First-principles data

The band of the C-H stretch of CH3 bonded to C (the lower in wavenumber of 2 such; one mode per cell) at the reacting site after the step ZnEt2 → ZnEt* + Et* on Ru(0001), with a quarter layer of O in hcp hollows (2×2) (1.0 nm² cell) was studied in rev-vdW-DF2 (remark: the product may have lower forms), where its mean length of the stretching bonds equals 1.138 Å.

A tin-for-silicon substitution next to an arsenic-for-silicon substitution in alpha-quartz SiO₂ in P3₂21, No. 154 (charge 0, spin 1/2, about C1 symmetry, nucleus: As with 4 O at 1.74 to 1.83 Å, part of the defect and with the most spin) was studied in PBEsol on HSE06 geometries (remark: this charge is never the stable one; the isotropic part lacks core polarization; in a test radical the isotropic part was over 25% off the all-electron value), where its isotropic ⁷⁵As hyperfine coupling a equals 3896 MHz and its axial ⁷⁵As hyperfine coupling b (A∥ = a + 2b) equals 78.3 MHz.

Within r²SCAN+rVV10, the band of the O-H stretch of weakly hydrogen-bonded OH bonded to two Hf (one mode per cell) at the reacting site before the step O-H* + O-MoO2Cl* → (O)2MoO2* + HCl (earlier: MoO2Cl2 binds at O-H and loses Cl as HCl) on hydroxylated monoclinic HfO₂(001) (bridging OH density 7.6 nm⁻²) (simulation cell of 1.1 nm²) (remark: not checked against measurements) is found to have an infrared intensity (per cell, field normal to the surface) of 33 km/mol.

Within r2SCAN, Al,Cl-codoped polar orthorhombic Hf₀.₅Zr₀.₅O₂ (Pca2₁) with Al on 6.25% of cation sites and Cl on 3.12% of anion sites (σ = 0, single SQS configuration, Hf₁₅Zr₁₅Al₂O₆₂Cl₂) (remark: not checked against measurements) is found to have a mean optical permittivity of 4.77.

a V_O–2H complex near the o-Hf₀.₅Zr₀.₅O₂(100)/a-SiO₂ interface (a-SiO₂ side of interface 1, d = 5.7 Å) was studied in HISS (remark: one site in one model; not checked against measurements), where its binding energy (positive if bound) relative to 2 free H atoms (charge 0 before and after) equals 6.17 eV and its binding energy (positive if bound) relative to 2 free H atoms (Fermi level at the CBM of orthorhombic Hf0.5Zr0.5O2) equals 6.17 eV.

A recoiling Te atom in Sb2Te3 (tetradymite structure, bonded to 3 Sb, 140-atom cell at 0 K, at r2SCAN+rVV10's lattice, kicked along [-1 0.34 0.66 -0.45], 100° from pointing at a bonded neighbour, on a line that passes 1.7 Å from the Te atom 3.5 Å ahead, one trajectory after a recoil of 22.6 eV) was studied in r²SCAN molecular dynamics, where its number of atoms left out of place (interstitial, shifted or on another element's site) equals 2, its number of atoms that took a like atom's site equals 1 and its final distance of the struck atom from its site equals 3.4 Å.

Within r²SCAN on HSE06 geometries, a nitrogen-for-oxygen substitution next to an aluminum-for-hafnium substitution in HfZrO₄ in Pc, No. 7 (polar orthorhombic phase, alternating Hf/Zr (001) layers, charge state +3, S = 1/2, O site coordinated by 2 Hf and 1 Zr (average distance 2.11 Å), approximately C1 symmetry) is found to have a net spin on all the Al atoms of 0.01 electrons, a net spin on all the Hf atoms of 0.00 electrons, a net spin on all the N atoms of 0.56 electrons, a net spin on all the O atoms of 0.40 electrons and a net spin on all the Zr atoms of 0.02 electrons.

An O atom (bonded to 3 In; 3.26 Å from the defect) at an O vacancy holding one H (charge +1; as H on metal; the missing O was bonded to 4 In; nearest metals In at 2.1 Å, In at 2.1 Å, In at 2.5 Å, In at 2.9 Å and Zn at 3.7 Å) in amorphous phase of In-Ga-Zn-O with 10:1:1 cation stoichiometry was studied in LAK on r²SCAN geometries (remark: such values missed their lab check; a learned potential made the glass), where its quadrupole coupling C_Q of ¹⁷O equals 4.14 MHz.